| compound | case | method | remark | result |
|---|---|---|---|---|
| amorphous Si3N4 with 4.3 NH2 and 4.3 NH per nm² | reaction Ru(tmm)(CO)3 → Ru(tmm)(CO)2* + CO (Ru(tmm)(CO)3 = tricarbonyl(trimethylenemethane)ruthenium) at a full inhibitor layer of benzotriazole (bound by benzotriazole + NH2* → C6H4N3* + NH3; 3.4 per nm²), 1.16 nm² cell, gas at 10 Pa | transition-state theory on ωB97M-V//r²SCAN+rVV10 | not checked against measurements; from a constrained structure, not a true saddle; its edge-sharing tetrahedra may be unusually reactive; one patch of a glass that a learned potential made; the final products' energy is unknown; the slab has a lower form; with estimated vibrations | log10 of the net turnover frequency in s⁻¹ at 150 °C, neglecting competing reactions -32.3; log10 of the net turnover frequency in s⁻¹ at 250 °C, neglecting competing reactions -26.2; log10 of the net turnover frequency in s⁻¹ at 350 °C, neglecting competing reactions -22.0 |
| a-HfO2 slab with 6.7 surface OH per nm² | reaction O-H* + Ru(tmm)(CO)3 → O-Ru(CO)3(tmm·H)* (Ru(tmm)(CO)3 = tricarbonyl(trimethylenemethane)ruthenium) at a full inhibitor layer of acetylacetone (enol) (bound by Hacac + OH* → C5H7O2* + H2O; 3.3 per nm²), 1.19 nm² supercell, gas pressure 10 Pa | transition-state theory on HSE06-D3(BJ)//r²SCAN+rVV10 | not checked against measurements; a higher saddle may lie on the way; a surface atom is drawn up, over an unknown barrier; an unconfirmed saddle; one patch of a glass that a learned potential made; the product can fall back, so it assumes a further step that takes 1 s; with estimated vibrations | log10 of the net turnover frequency in s⁻¹ at 150 °C, neglecting competing reactions -39.6; log10 of the net turnover frequency in s⁻¹ at 250 °C, neglecting competing reactions -34.8; log10 of the net turnover frequency in s⁻¹ at 350 °C, neglecting competing reactions -31.5 |
| clean (111) surface of copper | reaction HfCp(NMe2)3 → C11H22HfN3* + H* (by C-H scission; HfCp(NMe2)3 = (cyclopentadienyl)tris(dimethylamido)hafnium) at a full inhibitor layer of aniline (bound by aniline → C6H6N* + ½ H2; 5.4 per nm²), 1.48 nm² supercell, gas pressure 10 Pa | transition-state theory on rev-vdW-DF2//r²SCAN+rVV10 | not checked against measurements; a surface atom is drawn up, over an unknown barrier; from a constrained structure, not a true saddle; the final products' energy is unknown; with estimated vibrations | log10 of the net turnover frequency in s⁻¹ at 150 °C, neglecting competing reactions -32.2; log10 of the net turnover frequency in s⁻¹ at 250 °C, neglecting competing reactions -26.6; log10 of the net turnover frequency in s⁻¹ at 350 °C, neglecting competing reactions -22.7 |
| a-Al2O3 slab with 7.2 surface OH per nm² | reaction Mo(CO)6 → Mo(CO)5* + CO at a full inhibitor layer of methanethiol (bound by MeSH + OH* → CH3S* + H2O; 4.5 per nm²), 1.11 nm² supercell, gas pressure 10 Pa | transition-state theory on ωB97M-V//r²SCAN+rVV10 | not checked against measurements; from a constrained structure, not a true saddle; one patch of a glass that a learned potential made; the slab has a lower form; with estimated vibrations | log10 of the net turnover frequency in s⁻¹ at 150 °C, neglecting competing reactions -25.9; log10 of the net turnover frequency in s⁻¹ at 250 °C, neglecting competing reactions -20.9; log10 of the net turnover frequency in s⁻¹ at 350 °C, neglecting competing reactions -17.5 |
| a-SiO2 slab with 4.1 surface OH per nm² | reaction [C2F3O2]* + MoCl5 → Cl* + [C2F3O2]MoCl4 at a full inhibitor layer of CF3COOH (bound by CF3COOH + OH* → C2O2F3* + H2O; 3.4 per nm²), less one molecule per cell,, 1.45 nm² supercell, gas pressure 10 Pa | transition-state theory on optB88-vdW//r²SCAN+rVV10 | not checked against measurements; one patch of a glass that a learned potential made; the slab has a lower form; with estimated vibrations | log10 of the net turnover frequency in s⁻¹ at 250 °C, neglecting competing reactions -10.6; log10 of the net turnover frequency in s⁻¹ at 400 °C, neglecting competing reactions -8.4; log10 of the net turnover frequency in s⁻¹ at 550 °C, neglecting competing reactions -7.0 |
| TiN(100) (clean surface) | reaction MoOF4 → MoOF3* + F* at a full inhibitor layer of acetylacetone (enol) (bound by Hacac → C5H7O2* + ½ H2; 3.4 per nm²), 1.78 nm² supercell, gas pressure 10 Pa | transition-state theory on rev-vdW-DF2//r²SCAN+rVV10 | not checked against measurements; each molecule is taken to wait as the bound ion; its electronic state is in doubt; the adsorbed precursor is ionized, so this holds only at about one per cell; the product can fall back, so it assumes a further step that takes 1 s; with estimated vibrations | log10 of the net turnover frequency in s⁻¹ at 250 °C, neglecting competing reactions -6.3; log10 of the net turnover frequency in s⁻¹ at 400 °C, neglecting competing reactions -7.0; log10 of the net turnover frequency in s⁻¹ at 550 °C, neglecting competing reactions -8.3 |
| bare Ru(0001) | reaction HfCp(NMe2)3 → C11H22HfN3* + H* (by C-H scission; HfCp(NMe2)3 = (cyclopentadienyl)tris(dimethylamido)hafnium) at a full inhibitor layer of butanoic acid (bound by nPrCOOH → C4H7O2* + ½ H2; 6.3 per nm²), less one molecule per cell,, 1.57 nm² cell, gas at 10 Pa | transition-state theory on r²SCAN+rVV10 | not checked against measurements; from a constrained structure, not a true saddle; the final products' energy is unknown; with estimated vibrations | log10 of the net turnover frequency in s⁻¹ at 150 °C, neglecting competing reactions -57.3; log10 of the net turnover frequency in s⁻¹ at 250 °C, neglecting competing reactions -47.7; log10 of the net turnover frequency in s⁻¹ at 350 °C, neglecting competing reactions -41.1 |
| monoclinic ZrO2(-111), hydroxylated (4.5 bridging OH per nm²) | reaction [C6H5N]H* + HfCl4 → [C6H5N]HfCl3* + HCl at a full inhibitor layer of aniline (bound by aniline + OH* → C6H6N* + H2O; 2.3 per nm²), less one molecule per cell,, 1.33 nm² supercell, gas pressure 10 Pa | transition-state theory on HSE06-D3(BJ)//r²SCAN+rVV10 | not checked against measurements; a higher saddle may lie on the way; from a constrained structure, not a true saddle; with estimated vibrations | log10 of the net turnover frequency in s⁻¹ at 150 °C, neglecting competing reactions -5.7; log10 of the net turnover frequency in s⁻¹ at 250 °C, neglecting competing reactions -2.1; log10 of the net turnover frequency in s⁻¹ at 350 °C, neglecting competing reactions 0.3 |
| clean (110) surface of molybdenum | reaction MoOCl4 → MoOCl3* + Cl* at a full inhibitor layer of ethanol (bound by EtOH → C2H5O* + ½ H2; 5.9 per nm²), less one molecule per cell,, 1.54 nm² supercell, gas pressure 10 Pa | transition-state theory on optB88-vdW//r²SCAN+rVV10 | not checked against measurements; an upper limit; other bonds change too; the adsorbed precursor is ionized, so this holds only at about one per cell; the inhibitors move aside, over an unknown barrier; the reference layer relaxed to a lower form; with estimated vibrations | log10 of the net turnover frequency in s⁻¹ at 250 °C, neglecting competing reactions 4.2; log10 of the net turnover frequency in s⁻¹ at 400 °C, neglecting competing reactions 4.1; log10 of the net turnover frequency in s⁻¹ at 550 °C, neglecting competing reactions 4.1 |
| clean (110) surface of tungsten | reaction HfCp2Cl2 → Hf(C5H5)2Cl* + Cl* (HfCp2Cl2 = dichlorobis(cyclopentadienyl)hafnium) at a full inhibitor layer of acetic acid (bound by AcOH → C2H3O2* + ½ H2; 7.4 per nm²), 1.48 nm² supercell, gas pressure 10 Pa | transition-state theory on rev-vdW-DF2//r²SCAN+rVV10 | not checked against measurements; from a constrained structure, not a true saddle; the final products' energy is unknown; with estimated vibrations | log10 of the net turnover frequency in s⁻¹ at 150 °C, neglecting competing reactions -73.1; log10 of the net turnover frequency in s⁻¹ at 250 °C, neglecting competing reactions -59.5; log10 of the net turnover frequency in s⁻¹ at 350 °C, neglecting competing reactions -50.2 |
| a-Ta2O5 slab with 4.7 surface OH per nm² | reaction O-H* + Ru(EtCp)2 → O-Ru(EtCp)* + EtCpH (Ru(EtCp)2 = bis(ethylcyclopentadienyl)ruthenium) at a full inhibitor layer of butanethiol (bound by BuSH + OH* → C4H9S* + H2O; 3.1 per nm²), 1.27 nm² supercell, gas pressure 10 Pa | transition-state theory on r²SCAN+rVV10 | not checked against measurements; from a constrained structure, not a true saddle; one patch of a glass that a learned potential made; the separated products may be too high; the slab has a lower form; with estimated vibrations | log10 of the net turnover frequency in s⁻¹ at 150 °C, neglecting competing reactions -11.1; log10 of the net turnover frequency in s⁻¹ at 250 °C, neglecting competing reactions -9.4; log10 of the net turnover frequency in s⁻¹ at 350 °C, neglecting competing reactions -8.2 |
| Cu2O(100) with 5.6 bridging OH per nm² (a model of copper's native oxide) | reaction [C4H10O3P]* + Ru(tmm)(CO)3 → [C4H10O3P]Ru(tmm)(CO)2* + CO (Ru(tmm)(CO)3 = tricarbonyl(trimethylenemethane)ruthenium) at a full inhibitor layer of butylphosphonic acid (bound by BuPO3H2 + OH* → PC4H10O3* + H2O; 5.6 per nm²), less one molecule per cell,, 1.43 nm² cell, gas at 10 Pa | transition-state theory on optB88-vdW//r²SCAN+rVV10 | not checked against measurements; from a constrained structure, not a true saddle; other bonds change too; the final products' energy is unknown; the reference layer relaxed to a lower form; with estimated vibrations | log10 of the net turnover frequency in s⁻¹ at 150 °C, neglecting competing reactions -47.9; log10 of the net turnover frequency in s⁻¹ at 250 °C, neglecting competing reactions -39.0; log10 of the net turnover frequency in s⁻¹ at 350 °C, neglecting competing reactions -32.9 |